Calculated properties

Q: What does HSE06 hybrid DFT give for MgPt5 (Cmmm) (remark: without LO-TO splitting)?
A: The highest phonon wavenumber at q = 0 (without LO–TO splitting) is 293 cm^-1.

Q: What does DFT (PBEsol) give for NiPdZn₅ (P4/mmm, tetragonal)?
A: The lowest zone-center optical phonon frequency (negative if imaginary) is 83.01 cm^-1.

Q: What does GAM give for Fe₃CoS₄ (I4̄2m, tetragonal) (remark: doubtful: it includes the strain energy of another functional's geometry)?
A: The mixing energy relative to FeS and CoS in the P4/nmm structure is -31.99 meV per atom.

Task: estimate the HSE06 hybrid DFT result for RuRh₃ (P6₃/mmc, hexagonal).
Answer: calculated electronic band gap 0.00 eV

Task: estimate the r2SCAN+D3(BJ) result for ZnCdOS (Cc, monoclinic).
Answer: effective mass of electrons 0.14 m₀

Q: What does HISS give for InGaSb2 (Cm)?
A: The atomic volume is 31.3 Å³ per atom.

Task: estimate the r2SCAN meta-GGA result for ScZrAu₆ (P4/mmm, tetragonal) (on the lattice of ScZrRh6).
Answer: D(E) averaged from about 0.2 eV below to about 0.2 eV above EF 0.796 states/eV per atom

Q: What does HSE06 hybrid DFT give for CsSnGaCl₆ (P312, trigonal)?
A: The calculated min. direct gap is 4.060 eV.